Simulation summary

According to G0W0 from r2SCAN, Na2B14P2O5N14H2 in P-1 has an offset of the lowest direct bandgap above the fundamental bandgap in one-shot GW before excitonic corrections of 0.09 eV. According to G0W0 from r2SCAN, As4 Br2 Cl4 F7 O1 Rb3 in P1, triclinic has an offset of the lowest direct bandgap above the fundamental bandgap in one-shot GW before excitonic corrections of 0.00 eV.